First-principles data

BaCa4Te5 (barium calcium telluride) [C2/m, #12], conduction electrons / HSE06+SOC / Seebeck coefficient S at T = 300 K and doping concentration 1e+18 cm⁻³ -478 μV/K / Seebeck coefficient S at T = 300 K and doping concentration 1e+19 cm⁻³ -284 μV/K / Seebeck coefficient S at T = 300 K and doping concentration 1e+20 cm⁻³ -115 μV/K / Seebeck coefficient S at T = 300 K and doping concentration 1e+21 cm⁻³ -27 μV/K